{"formula": "bare Mo(110) versus 4H-SiC(0001), with one H on each top Si atom", "case": "initial uptake of MoO2Cl2 after the inhibitor (dimethylamino)trimethylsilane (100 Pa; a layer with a one-molecule gap in each cell wherever it stays), precursor at 10 Pa", "xc": "transition-state theory on rev-vdW-DF2//r2SCAN+rVV10 (no better than guessing on published processes)", "remark": "this method missed its lab check on sticking probabilities; first steps on ideal surfaces, not a film's selectivity; the limits are for a further step that takes 1 s or no time; this approach missed its lab check on selectivity; uptake on Mo(110) may be too high", "lower limit of log10 of the uptake rate on Mo(110) over that on H-terminated SiC (400 °C)": 11.6, "lower limit of log10 of the uptake rate on Mo(110) over that on H-terminated SiC (550 °C)": 10.3, "upper limit of log10 of the uptake rate on Mo(110) over that on H-terminated SiC (400 °C)": 13.5, "upper limit of log10 of the uptake rate on Mo(110) over that on H-terminated SiC (550 °C)": 14.1}